HSE06, on the structure from r²SCAN, of the electrons alone, at long wavelengths run on K4MnO4 [P-1, no. 2] finished: linear birefringence = 0.059, index of refraction = 1.674